MVS run on Y6BSe3S2 (C2/m, #12), (010) facet, 5.9 Å film finished: N(E) within ~0.2 eV of E_F = 0.460 states/eV per atom
N12 run on AlYCO (R-3m, #166), (11-20) facet, 5.2 Å film finished: theoretical bandgap energy = 0.31 eV
HSEsol run on AlGaIn2Se6 (C2/c, #15), (010) facet, 8.2 Å film finished: theoretical bandgap energy = 1.29 eV
optB88-vdW run on Pd3Ti2 (C2/m, #12), In substituting for Ti, 1 in 12 finished: N(E) within ~0.4 eV of E_F = 0.814 states/eV per atom
r2SCAN run on Pd9Cu2Bi (P4/mmm), neutral Bi-on-Cu antisite, 24-atom cell, from the pure elements finished: formation energy E_f = -0.50 eV
vdW-DF-cx run on ordered CdS0.25Se0.75 (P3m1, #156), Ga substituting for Cd (site 3 of 8), 1 in 24 (remark: doubtful) finished: total magnetization of the cell = 0.332 μB, largest atomic spin magnetic moment = 0.057 μB
rVV10 run on Sn2TaZrSe8 (P2/m, #10), nanosheet, 1 layer finished: formation energy per atom = -0.53 eV atom⁻¹
r2SCAN run on thortveitite (Sc2Si2O7) (C2/m), Na substituting for Sc, 1 in 6 finished: total magnetization of the cell = 2 μB, largest atomic spin magnetic moment = 0.282 μB
r2SCAN run on AlGa4Fe (I4/mcm, #140), In substituting for Al, 1 in 4 (remark: doubtful) finished: spin polarization near E_F = -30.81 %, total magnetization of the cell = 5.778 μB, largest atomic spin magnetic moment = 1.706 μB
HSE06 run on TaZr2Si2 (P4/mbm, #127), (100) facet, 10.2 Å film finished: theoretical bandgap energy = 0.00 eV
PBEsol run on Nb2Hf2CN2 (Imm2, #44) finished: formation energy per atom = -1.18 eV atom⁻¹
PET-MAD-S 1.6+D3(BJ) (machine-learned potential) run on SnInCuTeSe3 (P1, #1) finished: formation energy per atom = -0.43 eV atom⁻¹
HSE06 run on CuCo4, (110)-oriented slab, about 12 Å thick ({210} on the underlying cubic axes) finished: N(E) within ~0.2 eV of E_F = 0.199 states/eV per atom, spin polarization near E_F = 30.62 %, largest atomic spin magnetic moment = 2.285 μB
r2SCAN-L run on Cr2C (I4/mcm, #140) finished: mean atomic volume = 8.9 Å^3/atom
BEEF-vdW run on Cu5Ni2Pt (I4/mmm, #139), (100) facet, 9.0 Å film finished: E_vac − E_F = 5.10 eV
r2SCAN run on Ge5Si7C4 (P1), neutral Ge vacancy (site 4 of 5), 32-atom cell finished: maximum atomic displacement in the host lattice = 2.177 Å